According to GFN1-xTB (tight binding), the Ta-W compound TaW7 [P4/mmm] has a shear modulus (VRH average) of 156.1 GPa, an E_Hill of 403.1 GPa, a second-order elastic constant C11 of 562.7 GPa, a second-order elastic constant C12 of 151.4 GPa, a second-order elastic constant C13 of 251.9 GPa and a second-order elastic constant C33 of 462.3 GPa.
At the MACE-MPA-0 (machine-learned potential) level, CdHg3Bi4As4 (cadmium mercury bismuth arsenide) [P3m1] (remark: doubtful: it relaxed to a cell whose proportions differ from the given one's by over 8%) shows a shear modulus (VRH average) of 5.68 GPa, an E_Hill of 15.41 GPa, a second-order elastic constant C11 of 39.66 GPa, a second-order elastic constant C12 of 17.70 GPa, a second-order elastic constant C13 of 14.18 GPa and a second-order elastic constant C33 of 14.98 GPa.
At the MACE-MPA-0 (machine-learned potential) level, WRu2Ag [Ama2] shows a shear modulus (VRH average) of 76.66 GPa, an E_Hill of 208.8 GPa, a ν (Hill average) of 0.362, a polycrystalline longitudinal sound velocity of 5.084 km/s, a v_t (polycrystal) of 2.367 km/s and an elastic Debye temperature θ_D of 321.9 K.
At the PET-OMat-S (machine-learned potential) level, the Ca-Rh-Sn compound CaRh3Sn2 [P6mm] shows a shear modulus (VRH average) of 54.15 GPa, an E_Hill of 137.9 GPa, a second-order elastic constant C11 of 153.2 GPa, a second-order elastic constant C12 of 59.77 GPa, a second-order elastic constant C13 of 70.19 GPa and a second-order elastic constant C33 of 220.9 GPa.